DFT results

r2SCAN+rVV10 predicts that AlTe (No. 194) has a κ_lat along the a axis at 300 K from the phonon Boltzmann equation in r2SCAN of 24.28 W m⁻¹ K⁻¹, a κ_ph(300 K) parallel to b from the Peierls–Boltzmann equation at the r²SCAN level of 24.28 W m⁻¹ K⁻¹, a lattice contribution to the c-axis thermal conductivity at 300 K from Boltzmann transport theory at the r2SCAN level of 1.77 W m⁻¹ K⁻¹, a cutoff MFP giving half of the total lattice thermal conductivity at 300 K by the BTE with the r2SCAN meta-GGA of 101.8 nm, an average LTC at 300 K excluding isotope scattering, from r2SCAN Boltzmann transport calculations of 18.94 W m⁻¹ K⁻¹ and a proportion of heat-carrying phonon scattering due to four-phonon interactions in an r2SCAN BTE calculation at 300 K of 15.2 %.